Computed values

When MoN in P63/mmc (+1% uniaxial strain along [0001], other dimensions held) is calculated with HSE06 (remark: without LO-TO splitting), the highest-frequency Γ mode without LO–TO splitting is 629 1/cm.